We ran r²SCAN+rVV10 on the etch step (*O)SiF3 + HF(g) + H2O(g) → *OH + H2O(g) + SiF4(g) (HF breaking the last Si-O back bond, with H2O as the proton's relay; once the site has reacted with 2 HF) on a-SiO2, surface OH number density = 4.1 per nm² (initial Si site coordination: 3 F at 1.56/1.57/1.57 Å + 1 O at 1.60 Å, A_cell = 1.45 nm²) (remark: not checked against measurements; one patch of a glass that a learned potential made; one site of one small amorphous model; the surface is metastable, as it has a lower form) and found that its combined adsorption energy of the two reactant molecules before reaction (negative = exothermic) is -1.24 eV, its reaction energy from the separated reactants to the separated products is -0.21 eV, its ΔE from separated reactants to adsorbed products, prior to desorption is -0.93 eV and its desorption energy of the two gaseous products together is 0.71 eV.
We ran ωB97M-V//r²SCAN+rVV10 on the etch step (*N)2(*NH)Si(NH2) + HF(g) + NH3(g) → (*N)2(*NH)SiF + NH3(g) + NH3(g) (HF replacing NH2, with NH3 as the proton's relay) on NH2/NH-terminated β-Si3N4(0001) (6.0 and 6.0 nm⁻², respectively) (lateral cell area of 1.50 nm²) (remark: not checked against measurements) and found that its combined adsorption energy of the two reactant molecules before reaction (negative = exothermic) is -1.07 eV and its reaction energy from the separated reactants to the separated products is -0.99 eV.
We ran RPBE//r²SCAN+rVV10 on the etch step (*Si)(*SiH)2SiH + HF(g) + H2O(g) → (*Si)(*SiH)2SiF + H2(g) + H2O(g) (HF replacing H, with H2O as the proton's relay) on H-terminated Si(110) (one H per surface Si atom) (periodic slab with a lateral area of 1.25 nm²) (remark: not checked against measurements) and found that its combined adsorption energy E_ads of both molecules in the pre-reaction complex (negative if favourable) is -0.26 eV, its reaction energy from separated reactants to separated products is -0.84 eV, its reaction energy before product desorption (relative to isolated reactants) is -0.86 eV and its desorption energy E_des of both gas-phase products is 0.02 eV.
We ran rev-vdW-DF2//r²SCAN+rVV10 on the etch step *HfCl2 + *O + HF(g) + H2O(g) → *HfCl2-F + *O-H + H2O(g) (HF splitting its H-F bond over HfCl2 and O, with H2O as the proton's relay) on chlorinated monoclinic HfO2(-111), with 2.3 terminal Cl and 6.9 bridging Cl per nm² (at a site where one Hf atom starts bonded to O at 1.98, O at 2.03, O at 2.06, O at 2.17, O at 2.31, Cl at 2.42, Cl at 2.73 Å, 1.31 nm² cell) (remark: not checked against measurements; includes the strain of a crowded layer) and found that its combined adsorption energy of the two reactant molecules before reaction (negative = exothermic) is -0.79 eV, its reaction energy from the separated reactants to the separated products is 1.02 eV, its reaction energy from the separated reactants to the separated products, at the best site found is -0.99 eV and its ΔE from separated reactants to adsorbed products, prior to desorption is 0.41 eV.